Calculated properties

At the DFT-HSE06 level, V_O in amorphous Sn-Zn-O (Sn:Zn = 1:2 at. ratio) (mean over sites, EF = Ec, versus ½O2) (remark: a learned potential made the glass; not checked against measurements) shows an E_f (q = +2) of 3.20 eV. At the DFT-PBEsol level, Ni_5 cluster on the hydroxylated (-111) surface of monoclinic HfO2 with 2.3 nm⁻² terminal OH and 2.3 nm⁻² bridging OH (before reaction with the surface) (remark: the same calculation in r2SCAN+rVV10 missed its lab check) shows a relative energy of the upright or heaped isomer with respect to the flat-lying isomer of -0.56 eV. According to r2SCAN+rVV10, wurtzite AlN co-doped with Zn (8.33% of cation sites) and Ti (8.33% of cation sites) ((0001) thin film, in-plane biaxial strain +3%, one Al40Zn4Ti4N48 quasirandom supercell, homogeneous ferroelectric switching along the path through the planar h-BN-like configuration) (remark: this method missed its lab check; real films switch at far lower fields) has an ideal coercive field from the steepest point of the switching energy profile, forward of 18.1 MV/cm and an intrinsic switching field from the maximum slope of the energy path, backward of 17.5 MV/cm. At the HISS level, In on Si's site near the interface of amorphous SiO2 on amorphous InGaZnO4 (model 2) (3.0 Å into the amorphous SiO2 from interface 1, at a site bonded to 4 O) (remark: one site in one model; involves a charge at which the stack's own anions bond to each other; the same calculation in HSE06 missed its lab check) shows a +1/-1 CTL referenced to the VBM of amorphous InGaZnO4 of 1.36 eV. According to r2SCAN+rVV10, polar orthorhombic (Pca21) Hf0.25Zr0.75O2 with Gd on 6.25% of the cation sites and compensating vacancies on 1.56% of the O sites (stress-free, one quasi-random Zr23Hf7Gd2O63 cell, uniform polarization reversal with the polar and spacer layers swapping roles) (remark: not checked against measurements) has an energy barrier for polarization reversal of 38.4 meV per formula unit, a ΔE between final and initial polarization states, E_final − E_initial, with dopants kept on their original sites of 17.4 meV per formula unit and a Ps = ΔP/2 along the c axis of 47.9 μC/cm2. At the DFT-HSE06 level, a Si vacancy with added 4 H near the interface of SiO2 on 4H-SiC(11-20) (2.3 Å into the 4H-SiC from interface 1) (remark: one site in one model; not checked against measurements) shows a binding energy (positive if bound) relative to 4 separate atoms of interstitial H 6.8 Å into the 4H-SiC (Fermi level at the CBM of 4H-SiC) of 9.13 eV. According to rev-vdW-DF2//r2SCAN+rVV10, the etch reaction NiF2(s) + TMEDA(g) → NiF2(TMEDA)(g) (TMEDA = tetramethylethylenediamine) of solid NiF2 (P42/mnm) (remark: only r2SCAN+rVV10 has a lab check's verdict; another spin state is close in energy) has a total reaction energy per atom removed of 0.60 eV. According to RPBE//rev-vdW-DF2, the dissociation of adsorbed N2O into adsorbed NO and N on Cl-precovered Mo(110) (8.9 Cl atoms per nm²) (simulation cell of 1.12 nm² in the surface plane) (remark: not checked against measurements; the layer rearranges into a higher form than its reference, and a lower one may exist; an adsorbed state may be short-lived) has a reaction energy for separately adsorbed reactants and products of -1.19 eV. According to DFT-r2SCAN, an O atom (of a hydroxyl; neighbours In at 2.24 Å (which has 5 O), In at 2.29 Å (6 O), In at 2.37 Å (6 O); H at 0.982 Å; 0.98 Å from the defect) at interstitial H (charge -1; as a hydroxyl; nearest metals In at 2.4 Å, In at 2.5 Å, In at 2.5 Å, In at 2.9 Å and Ga at 3.2 Å) in amorphous In-Ga-O with In:Ga = 2:1 (remark: such values missed their lab check; a learned potential made the glass; it may ionize in a larger cell; metals trap two of the electrons, and in HSE06 such forms are almost never as stable as charge +1; includes a lasting rearrangement of the glass; the sign means little, as η is near 1) has a ¹⁷O NMR quadrupolar coupling parameter C_Q of 4.57 MHz and a η (EFG) of 0.95. At the r2SCAN-D4/SMD//B3LYP-D4 level, the aqueous cleavage of the Zr-N bond of Zr(OH)3-NHZr(OH)3 (a cluster model of the oxidised surface of a nitride of Zr) by H3PO4 (3 further explicit waters, etchant at 1 mol/L, a path on which the metal first binds the new group) (remark: this method missed its lab check; the metal has fewer neighbors than in many solids, so may react far more easily than its film; the metal may hold too few waters; ωB97M-V's barriers on metals are below measured ones; forms with a further bridge, which can be much lower, were left out) shows a Δ‡G at 25 °C (greatest increase from the reactants or any preceding local minimum, counting those off the path) of 58.2 kJ/mol and a base-10 logarithm of the per-bond Eyring rate in s⁻¹ at 25 °C and an etchant concentration of 1 mol L⁻¹ of 2.6. At the rev-vdW-DF2 level, W(CH3)Cl5(ads) → WCl5(ads) + CH3(ads) on W(110) (remark: this method puts whole depositions too far uphill) shows a reaction energy for separately adsorbed reactants and products of -3.31 eV. At the RPBE level, Nb diffusion along the Σ5 (210)[001] symmetric tilt grain boundary in fcc Rh (remark: the same calculation in r2SCAN missed its lab check) shows an energy of substitutional Nb relative to the lowest-energy Nb configuration there of 0.00 eV, an E(Nb_Rh + V_Rh pair) − E(most stable Nb state there) of 0.89 eV and a Nb interstitial(cy) energy relative to the Nb ground-state configuration there of 0.95 eV. At the ωB97M-V/SMD//B3LYP-D4 level, the second transition state in the aqueous cleavage of the Si-H bond of Si(SiH3)(OH)2-H (a cluster model of silicon) by water (helped by NH3) (3 further explicit waters, etchant at 1 mol/L, associative path; at this point: Si-H breaks and H transfer) shows a Si(central)–H(leaving) Wiberg index of 0.23, an IAO partial charge of the central Si of 1.44 e and an IAO charge q(H) of the leaving atom of -0.35 e. According to r2SCAN-D4/SMD//B3LYP-D4, the aqueous cleavage of the Ga-O bond of Ga(OH)2(H2O)-OIn(OH)2(H2O) (a cluster model of an oxide of In, Ga, Zn or Sn, such as IGZO or ITO) by F⁻ (explicit solvation by 3 further H2O, 1 mol dm⁻³ etchant, mechanism in which the metal first coordinates the new ligand) (remark: this method missed its lab check; includes the metal's uptake of water; the metal may hold too few waters; forms with a further bridge, which can be much lower, were left out) has a complexation free energy at 25 °C (reactant complex minus separated reactants) of -45.4 kJ/mol, a ΔG of TS1 for Ga-F bond formation at 25 °C with respect to the separate reactants of -23.2 kJ/mol, a free energy at 25 °C of the intermediate with the bond unbroken and a new non-aqua ligand on the metal centre, relative to the isolated reactants of -44.1 kJ/mol and a ΔG‡(TS2) with respect to the separated reactants for Ga–O bond scission at 25 °C of -18.0 kJ/mol. According to r2SCAN on HSE06 geometries, Rh_i in 4H-SiC (4H polytype, charge +1, spin 1, about C3v symmetry, nucleus: C with 4 Si at 1.87 to 1.99 Å and 1 Rh at 2.32 Å, 2.32 Å from the atom with the most spin, mean of 3 alike) (remark: the ground state is unsure; in a test radical the isotropic part was over 25% off the all-electron value) has an A_iso(¹³C) of 29.8 MHz and a ¹³C anisotropic hyperfine parameter b (A∥ = a + 2b) of 4.88 MHz. According to PBEsol with a finer k-mesh on r2SCAN+rVV10 geometries, a ferroelectric o-phase (Pca21) Hf0.5Zr0.5O2 (001) layer between two grounded Ti (0001) contacts (8 cation planes thick, ordered alloy, hcp Ti strained to fit the film, abrupt single-domain model, polarization counted from cubic fluorite, polarized from bottom to top, with one O moved from the film's outermost layer into the electrode at the top interface, one per 79 Å², neutral cell) (remark: the same calculation in r2SCAN+rVV10 missed its lab check; the film became distorted at an interface) has an energy cost of moving the O atom from the film into the electrode of -0.76 eV.